When WFe2ScN (P4/mmm) is calculated with PET-OMat-S (machine-learned potential), the shear modulus (Hill average) is 68.91 GPa, the Young's modulus (Hill average) is 173.7 GPa, the highest zone-centre vibration of the computed cell is 727.8 cm⁻¹, the Poisson's ratio (Hill average) is 0.260, the longitudinal speed of sound in a polycrystal is 4.804 km/s and the transverse speed of sound in a polycrystal is 2.735 km/s.